DFT results

β-ZrF4(100) surface, reaction Zr* + 4 F* + PEt3(g) → Zr vacancy + ZrF4(PEt3)(g) at a top Zr atom (originally bonded to 6 F), 1.54 nm² surface cell
functional: r²SCAN+rVV10
remark: not checked against measurements
energy change of the overall reaction per etched atom: 2.46 eV